Calculated properties

vdW-DF-C09 run on Zr₂In in P6₃/mmc, No. 194 finished: volume per atom = 21.8 A^3/atom